We ran r²SCAN+rVV10 on Ag adatom on a free-standing 1H-WS$_{2}$ monolayer with two neighbouring V_S2 column vacancies, top and bottom S missing in each (where it lands) (remark: this method missed its lab check) and found that its distance from the sheet's mid-plane is 2.20 Å.
We ran r2SCAN meta-GGA on an O atom (bonded to 2 In and 2 Zn; 2.69 Å from the defect) at an O vacancy holding one H (charge -1; as H on metal; the missing O was bonded to 3 In and 1 Zn; nearest metals Zn at 1.7 Å, In at 2.1 Å, In at 2.4 Å, In at 2.5 Å and In at 3.5 Å) in amorphous oxide with a metal composition of In:Ga:Zn = 3:1:2 (remark: not checked against measurements; a learned potential made the glass; it may ionize in a larger cell; metals trap two of the electrons, and in HSE06 such forms are almost never as stable as charge +1; without the cell's charged background, about 0.2 eV higher per unit of positive charge; with the core hole its sign may differ) and found that its initial-state O 1s binding-energy shift (relative to its element's mean in the defect-free film) is 0.49 eV and its initial-state O 1s binding-energy shift (relative to the same atom without the defect) is 0.02 eV.
We ran ωB97M-V//ωB97X-D3(BJ) on the gas-phase dissociation c-C2H4O⁺ → C2H3O (SMILES [CH]1CO1) + H⁺ (parent molecule: ethylene oxide) (remark: not checked against measurements) and found that its dissociation energy at 0 K is 7.45 eV.
We ran r2SCAN meta-GGA on Cl at the coincidence-site interface joining Ir(111) to TiN(001) (one solute atom per 1.02 nm², matched at 16:11 surface cells, rotated by 4.3°, TiN strained by 3.6% and 0.3%) (remark: not checked against measurements; an idealized interface, with no sites tried inside the TiN) and found that its free-surface segregation energy from a substitutional site in bulk Ir (negative if bound) (solute on the TiN fracture surface) is -7.05 eV.
We ran r²SCAN-D4//ωB97X-D3(BJ) (ωB97X-V for some structures) on the gas-phase reaction WCl5 + cyclo[CH2SiH2CH2SiH2] → W(CH2SiH2CH2SiH2Cl)Cl4 (second reactant: a molecular model of a carbosilane ring of two Si; surface modeled: a low-k organosilicate) (remark: not checked against measurements; strong spin-orbit coupling is left out) and found that its activation enthalpy at 298 K (from separated reactants, doublet path) is 74.6 kJ/mol.
When the $\mathrm{P_{Ge}}$-$\mathrm{V_{Si}}$ associate in zinc-blende SiGe (an ordered alloy, charge 0, spin 1/2, about Cs symmetry, nucleus: Si with 4 Ge at 2.39 to 2.43 Å, 5.91 Å from the atom with the most spin, mean of 2 alike) is calculated with DD-PBE0 on HSE06 geometries, the net spin on the atom (in its Voronoi cell) is 0.031 electrons.
When the gas-phase ion-pair formation e⁻ + SiH2(OMe) → SiH(OMe)⁺ + H⁻ + e⁻ is calculated with PBE0-D3(BJ)//ωB97X-D3(BJ) (remark: not checked against measurements), the thermochemical threshold energy at 0 K is 10.10 eV.
When an O atom (bonded to 1 In, 1 Ga and 1 Zn; 3.62 Å from the defect) at an O vacancy holding one H (charge +1; as H on metal; the missing O was bonded to 3 In; nearest metals In at 2.2 Å, In at 2.2 Å, In at 3.0 Å, Zn at 3.2 Å and In at 3.7 Å) in amorphous InGaZnO$_{4}$ with a low mass density of 4.75 g cm⁻³ is calculated with r2SCAN meta-GGA (remark: such values missed their lab check; a learned potential made the glass), the quadrupole coupling C_Q of ¹⁷O is 5.02 MHz and the field-gradient asymmetry η is 0.32.
When the reaction Si-O + HF → Si-F + H-O of one molecule with one Si-O bond in phosphosilicate glass with one P to eight Si (modelled as Si32P4O74) (mean over 3 typical bonds) is calculated with r²SCAN on r²SCAN+rVV10 geometries (remark: the same calculation in r2SCAN+rVV10 missed its lab check on reaction energies; the glass is a bond-switching model), the reaction energy (from the free gas and the empty glass, negative if favourable) is 0.12 eV.
When gaseous BCl⁻ (doublet, anion of: boron monochloride) is calculated with ωB97X-D3(BJ) (remark: more diffuse functions might bind the anion more; the ion is at best metastable), the B-Cl distance is 1.890 Å.
We ran HSE06 hybrid DFT on interstitial O in amorphous In-Zn-O with an In/Zn atomic ratio of 1/3 (at a site where it rests at charge 0 as a peroxide ion, with O bonded to Zn at 1.98 Å, In at 2.18 Å, and O bonded to Zn at 1.94 Å, Zn at 2.08 Å, In at 2.27 Å) (remark: a learned potential made the glass; not checked against measurements, and a related check on crystals missed; a single hole may be bound too weakly; one site in one model) and found that its transition level below conduction band (-1/-2) is 1.07 eV and its transition level above valence band (-1/-2) is 1.01 eV.
We ran scalar-relativistic PBE0 on an isolated system of one neutral manganese atom and one neutral mercury atom (lowest electronic state found, spin-unrestricted) (remark: unlike r2SCAN's) and found that its net number of unpaired spins (0.6 Å apart) is 1, its net number of unpaired spins (0.7 Å apart) is 1 and its net number of unpaired spins (0.8 Å apart) is 1.